DFT results

When Sb substituting for Ta in TaMoS4 (space group R3m) (1 in 4) is calculated with LDA (remark: doubtful), the near-Fermi-level density of states (DOS, window half-width ≈ 0.4 eV) is 0.261 states/eV per atom.
We ran r2SCAN+SOC on Hf2ZrNbN4 (space group R-3m) (remark: doubtful) and found that its near-Fermi-level density of states (DOS, window half-width ≈ 0.4 eV) is 0.341 states/eV per atom.
When ordered Rh7Si0.5Ge0.5 (space group Fmm2) is calculated with r2SCAN+rVV10, the near-Fermi-level density of states (DOS, window half-width ≈ 0.4 eV) is 1.233 states/eV per atom.
We ran GGA-PBEsol on Sc8Se (space group P-62m) and found that its near-Fermi-level density of states (DOS, window half-width ≈ 0.4 eV) is 1.198 states/eV per atom.
We ran r²SCAN on H_i× in xieite (FeCr2O4) (42-atom host supercell) and found that its near-Fermi-level density of states (DOS, window half-width ≈ 0.4 eV) is 0.241 states/eV per atom, its spin polarization P close to the Fermi level is 5.12 %, its total spin magnetic moment of the cell is 0.445 μB and its maximum site-projected spin moment is 3.535 μB.
We ran LDA on V_In× (6-fold site) in Pd3In2S2 (space group R-3m) (28-atom host supercell) and found that its near-Fermi-level density of states (DOS, window half-width ≈ 0.4 eV) is 0.445 states/eV per atom.
When a neutral Ta-on-Mo antisite (next to 1 Mo and 7 Ta) in Ta4Mo3 (space group R-3m) (28-atom cell) is calculated with r²SCAN, the near-Fermi-level density of states (DOS, window half-width ≈ 0.4 eV) is 0.798 states/eV per atom.
When Ge_Mn× in YCuMnGe2 (space group I-4m2) (25-atom host supercell) is calculated with r²SCAN, the near-Fermi-level density of states (DOS, window half-width ≈ 0.4 eV) is 0.375 states/eV per atom, the spin polarization P close to the Fermi level is -33.47 %, the total spin magnetic moment of the cell is 13.58 μB and the maximum site-projected spin moment is 3.526 μB.
We ran HISS on Cd_Al (site 1 of 2) in Ga3AlN3As (space group Cm) (site fraction 1/4) and found that its near-Fermi-level density of states (DOS, window half-width ≈ 0.4 eV) is 0.041 states/eV per atom.
When Hf3Zr3C2P2 (space group Cm) is calculated with r²SCAN, the near-Fermi-level density of states (DOS, window half-width ≈ 0.4 eV) is 0.376 states/eV per atom and the mixing enthalpy with respect to Cmcm Zr3CP and Cmcm Hf3CP is 0.718 meV atom⁻¹.
When a neutral Mn vacancy in MnFeGe (space group P-62m) (27-atom cell) is calculated with EV93, the near-Fermi-level density of states (DOS, window half-width ≈ 0.4 eV) is 0.737 states/eV per atom, the spin polarization P close to the Fermi level is -35.54 %, the total spin magnetic moment of the cell is 39.89 μB and the maximum site-projected spin moment is 3.091 μB.
We ran r²SCAN on Mg_Sn in EuCdSn (space group P6_3mc) (site fraction 1/12) (remark: doubtful) and found that its near-Fermi-level density of states (DOS, window half-width ≈ 0.4 eV) is 2.110 states/eV per atom.
We ran GGA-PBEsol on Sr2Rh5Ge4 (space group Fmmm) and found that its near-Fermi-level density of states (DOS, window half-width ≈ 0.4 eV) is 0.388 states/eV per atom.
We ran GGA-PBEsol on Al_Hf in B1 HfN (site fraction 1/16) and found that its near-Fermi-level density of states (DOS, window half-width ≈ 0.4 eV) is 0.277 states/eV per atom.
We ran GGA-PBEsol on Mg_Sc× (site 2 of 2) in MgSc4Ag5 (space group P4/mmm) (40-atom host supercell) and found that its near-Fermi-level density of states (DOS, window half-width ≈ 0.4 eV) is 0.819 states/eV per atom.
When Mo5RhAl2 (space group P-4m2) is calculated with GGA-PBEsol, the near-Fermi-level density of states (DOS, window half-width ≈ 0.4 eV) is 0.679 states/eV per atom.
When La2Co4Ge3P (space group P4mm) is calculated with GGA-PBEsol, the near-Fermi-level density of states (DOS, window half-width ≈ 0.4 eV) is 0.783 states/eV per atom, the spin polarization P close to the Fermi level is 8.39 % and the maximum site-projected spin moment is 0.570 μB.
We ran r2SCAN+rVV10 on PtTa2Te6 (space group C2/m) and found that its near-Fermi-level density of states (DOS, window half-width ≈ 0.4 eV) is 0.249 states/eV per atom, its polycrystalline shear modulus in the Voigt-Reuss-Hill approximation is 14.06 GPa, its Hill Young's modulus EH is 36.90 GPa and its Poisson's ratio (Hill) is 0.312.
When La_i× in LaAuSi (space group P6_3/mmc) (24-atom host supercell) is calculated with HSE06, the near-Fermi-level density of states (DOS, window half-width ≈ 0.4 eV) is 0.371 states/eV per atom.
We ran LDA on Zn_Tl in YbPdTl (space group P31m) (site fraction 1/9) (remark: doubtful) and found that its near-Fermi-level density of states (DOS, window half-width ≈ 0.4 eV) is 0.431 states/eV per atom.
When a neutral Al-on-Pt antisite in RhPtAl2 (space group Cmmm) (32-atom cell) is calculated with rVV10, the near-Fermi-level density of states (DOS, window half-width ≈ 0.4 eV) is 0.344 states/eV per atom.
We ran GGA-PBEsol on V_S× (next to 2 Hf and 1 Mo) in SnHf2MoS8 (space group C2/m) (24-atom host supercell) and found that its near-Fermi-level density of states (DOS, window half-width ≈ 0.4 eV) is 0.345 states/eV per atom.
We ran r²SCAN on Si substituting for Ga in YCu3Ga2 (space group P63/mmc) (1 in 12) and found that its near-Fermi-level density of states (DOS, window half-width ≈ 0.4 eV) is 0.391 states/eV per atom.
We ran r²SCAN on Zr6AlGaSe2 (space group Amm2) and found that its near-Fermi-level density of states (DOS, window half-width ≈ 0.4 eV) is 0.583 states/eV per atom, its polycrystalline shear modulus in the Voigt-Reuss-Hill approximation is 52.62 GPa, its Hill Young's modulus EH is 136.5 GPa, its mixing enthalpy with respect to Cmcm Zr3AlSe and Cmcm Zr3GaSe is 0.800 meV atom⁻¹, its Poisson's ratio (Hill) is 0.297 and its longitudinal wave speed cL in a polycrystal is 5.405 km s⁻¹.